Calculated properties

Compound  System  Method  Remark  Result
interstitial hydrogen near the interface between amorphous Al2O3 and the underlying amorphous In3GaZn2O8  3.2 Å inside a-Al2O3 from interface 1, coordinated by 1 O (q = +1) or 3 Al (q = -1)  HSE  one site in one model  integrated spin density in charge state -1 0.00 Bohr magnetons; minimum bond length at the H atom (H–Al bond), charge state -1 1.81 Å; q_IAO(H), charge state -1 -0.29 e
gas-phase dissociative ionization e⁻ + MgHEt → MgH + C2H5⁺ + 2 e⁻  -  ωB97M-V//ωB97X-D3(BJ)  not checked against measurements  Eth (thermochemical, 0 K) 10.47 eV